DFT results

When nickel replacing boron (NiB) in cubic boron nitride (net spin 2 μB at charge +1 and 3 μB at charge 0) is calculated with HSE06 (remark: such values missed their lab check), the photoluminescence linewidth at 0 K for recombination of a conduction-band electron with the defect in charge state +1 is 0.49 eV. We ran PBEsol on fcc Cu symmetric tilt Σ5 (310)/[001] GB with Y solute (one solute atom per 0.81 nm²) (remark: the same calculation in r2SCAN missed its lab check) and found that its min E_seg vs. substitutional solute in bulk Cu (E_seg < 0: segregation favored) is -2.24 eV. We ran r2SCAN on one additional Ar atom incorporated in an amorphous WSi2 matrix (in one cell, at the highest saddle of the easiest endless path, with nearby atoms Si 2.39, W 2.39, Si 2.80 Å away, without zero-point energy) (remark: not checked against measurements; a cell of the glass isn't fully settled; the settled glass's own saddles weren't calculated, which makes the barrier unsure; the chain of hops may not join up in DFT; for H in metallic glasses such barriers are mostly above the measured ones; a learned potential made the glass) and found that its permeation activation energy per atom relative to Ar gas is 10.41 eV. When a 5-atom Co cluster on bare RuAl(110) (lowest form found, unreacted with the surface) is calculated with PBEsol (remark: the same calculation in r2SCAN+rVV10 missed its lab check; a larger cell may hold a lower, longer shape), the adatom detachment energy (one atom, final state an isolated adatom) is 0.53 eV.